1. GaBr₂I (space group C2/m, #12), lattice parameters set to ScBr₂I values: r²SCAN+D3(BJ) calculated band gap 2.1 eV
2. Cd₃Zn₂Se₃Te₂ (space group Cm, #8), uniaxial strain ε = -0.75% along [100]: GW (G0W0 from PBEsol) calculated band gap 1.2 eV
3. TaV4W5 (space group P4/mmm): DFT-PBEsol calculated band gap 0.0 eV
4. orthorhombic chromium monoboride, sheared by +1.5% between the [001] and [010] axes: AM05 calculated band gap 0.0 eV [experiment: unstrained CrB (orthorhombic, Bf type, Cmcm): band gap = 0 eV (metallic, no gap)]
5. Co₂PtPd (space group P4/mmm, #123), uniaxial strain ε = +0.5% along [001]: PBEsol+DMFT calculated band gap 0.0 eV
6. molybdenum diarsenide (space group Cmc2₁, #36), under 3 GPa pressure: AM05 calculated band gap 0.0 eV [experiment: MoAs2 (C2/m) at ambient pressure: band gap = 0 eV (a metal, no gap)]
7. Zr4NiGaN2 (space group P-6m2), -0.75% biaxial strain in the (0001) plane: PBEsol+DMFT calculated band gap 0.0 eV
8. Ca₃GdNP₂ (space group Immm, #71): DFT-HSE06 calculated band gap 0.9 eV
9. Rb₃ReO₄ (space group Imm2, #44): TASK calculated band gap 2.6 eV
10. c-zirconium(IV) nitride: DFT-HSE06 calculated band gap 1.6 eV [experiment: band gap = 1.6 eV (cubic Th3P4 type, direct; spectroscopy combined with theory, soft X-ray spectroscopy)]
11. YTiF₆ (space group Fm-3m, #225), +1% (110) biaxial strain: DFT-HSE06 calculated band gap 3.1 eV
12. VPtAl (space group P63/mmc): PBEsol+DMFT calculated band gap 0.0 eV
13. RuNiF₆ (space group R-3, #148): AM05 calculated band gap 0.0 eV
14. In2Si2O7 (space group Fd-3m), at 15 GPa: mBJ calculated band gap 4.6 eV
15. Ti8Fe6IrRh (space group I4/mmm): WC calculated band gap 0.0 eV
16. In₃AuAl₃Ge₂ (space group P-62m, #189), +2.4% (10-10) biaxial strain: MS1 calculated band gap 0.0 eV
17. ZrSiS4 (space group I41/amd), at 1 GPa: DFT-HSE06 calculated band gap 2.5 eV
18. Sr₃PbCu₂O₆ (space group P1, #1), atomic ordering with C2 symmetry: DFT-HSE06 calculated band gap 0.0 eV
19. Ta₃Pd₂ (space group I4/mmm, #139), +3% (100) biaxial strain: DFT-PBEsol calculated band gap 0.0 eV
20. AgAu₂Al₃In (space group Amm2, #38): HSEsol calculated band gap 0.0 eV
21. Cu₃AgZn₂Si₂Te₈ (space group C2, #5), +0.5% (010) biaxial strain: WC+SOC calculated band gap 0.0 eV
22. Nb₄W₅ (space group P-3m1, #164): SCAN calculated band gap 0.0 eV
23. RuSe2 (space group P-3m1): DFT (LDA) calculated band gap 0.0 eV [experiment: RuSe2 (Pa-3): optical gap = 1.0 eV (298 K)]
24. C₈H₇NO₂ (space group P2₁, #4): HISS calculated band gap 3.9 eV
25. Ti₅MoRu₄ (space group P4/mmm, #123), sheared by +3% between the [001] and [110] axes: DFT-HSE06 calculated band gap 0.0 eV
26. MgHg2S3 (space group Cm), Imm2 order: TASK calculated band gap 1.7 eV
27. Na₅CuN₂ (space group I4/mmm, #139), under 4 GPa pressure: DFT-r2SCAN calculated band gap 0.0 eV
28. V₂Zr₂Se₇Te (space group Pm, #6): HSE06+D3(BJ) calculated band gap 0.0 eV
29. C₃BrN (space group P2₁/m, #11), under 3 GPa pressure: rev-vdW-DF2 calculated band gap 2.8 eV
30. FeB-type titanium monoboride, +4.5% strain along the [100] axis, no transverse cell relaxation: r²SCAN+rVV10 calculated band gap 0.0 eV [experiment: unstrained TiB (Pnma): band gap = 0 eV (a metal, no gap)]
31. monoclinic AlNbO4 (space group C2/m), +4.5% shear strain between [100] and [010]: DFT-HSE06 calculated band gap 5.2 eV
32. Hf₂Cu₂SnSiAs₂ (space group P-4m2, #115): mBEEF calculated band gap 0.0 eV